First-principles data

GGA-PBEsol run on NbVO4 (space group I-4m2), at 5 GPa finished: density of states within about 0.2 eV of the Fermi energy = 0.528 states/eV per atom, spin polarization P close to the Fermi level = 86.92 %
GGA-PBEsol run on Cr4GaAlC2 (space group P-6m2), -1% biaxial strain in the (0001) plane finished: density of states within about 0.2 eV of the Fermi energy = 0.803 states/eV per atom
AM05 run on face-centered cubic elemental ruthenium finished: density of states within about 0.2 eV of the Fermi energy = 1.042 states/eV per atom, average electron speed at the Fermi level = 6.963 10⁵ m/s, modulus of rigidity (Hill average) = 202.7 GPa, polycrystalline Young's modulus (Hill) = 509.0 GPa, elastic stiffness constant C11 = 521.4 GPa, elastic stiffness constant C12 = 259.1 GPa [experiment: Ru (P63/mmc): Young's modulus 412 GPa; Ru (hcp, P63/mmc): shear modulus 173 GPa (298 K, annealed)]
WC run on TiSeTe, sheet finished: density of states within about 0.2 eV of the Fermi energy = 0.460 states/eV per atom
r2SCAN meta-GGA run on MoReS4, sheet finished: density of states within about 0.2 eV of the Fermi energy = 0.467 states/eV per atom
LAK run on hexagonal NbMoNi₆ (space group P-6m2, #187), P = 2.5 GPa finished: density of states within about 0.2 eV of the Fermi energy = 0.625 states/eV per atom
GGA-PBEsol run on Zr2WVSe8, sheet (remark: doubtful: the average over energy may be far from the value at the Fermi level itself, and can even change the other way) finished: density of states within about 0.2 eV of the Fermi energy = 0.598 states/eV per atom
r2SCAN+rVV10 run on cubic lanthanum titanium trioxide (space group Pm-3m, #221), under biaxial strain of -1.2% in the (001) plane finished: density of states within about 0.2 eV of the Fermi energy = 0.391 states/eV per atom, E_strained − E_unstrained = 3.944 meV atom⁻¹, ⟨σ∥⟩ (tension positive) = -4.523 GPa
LDA (VWN) run on rhombohedral IrCo (space group R-3m, #166) finished: density of states within about 0.2 eV of the Fermi energy = 1.378 states/eV per atom, average electron speed at the Fermi level = 4.077 10⁵ m/s, spin polarization P close to the Fermi level = -3.09 %, maximum site-projected spin moment = 1.170 μ_B
GGA-PBEsol run on Ga2NAs (space group R3m) finished: density of states within about 0.2 eV of the Fermi energy = 0.129 states/eV per atom
GGA-PBEsol run on rhombohedral PbZnSe₂ (space group R-3m, #166) (remark: doubtful) finished: density of states within about 0.2 eV of the Fermi energy = 0.053 states/eV per atom
r2SCAN+SOC run on tetragonal InBPAs (space group P-4m2, #115) (remark: doubtful) finished: density of states within about 0.2 eV of the Fermi energy = 0.051 states/eV per atom
GGA-PBEsol run on CaCu5-type lanthanum pentanickel, under biaxial strain of +3% in the (11-20) plane (remark: doubtful: the average over energy may be far from the value at the Fermi level itself, and can even change the other way) finished: density of states within about 0.2 eV of the Fermi energy = 1.071 states/eV per atom
WC run on D022 TaPd₃ finished: density of states within about 0.2 eV of the Fermi energy = 0.356 states/eV per atom, average electron speed at the Fermi level = 5.336 10⁵ m/s
DFT-LDA run on trigonal HfMoS₂Te₂ (space group P3m1, #156), under biaxial strain of -1.6% in the (0001) plane finished: density of states within about 0.2 eV of the Fermi energy = 0.443 states/eV per atom
GGA-PBE run on hexagonal yttrium disilicide, under biaxial strain of +3% in the (0001) plane finished: density of states within about 0.2 eV of the Fermi energy = 0.575 states/eV per atom, E_strained − E_unstrained = 18.49 meV atom⁻¹, ⟨σ∥⟩ (tension positive) = 4.986 GPa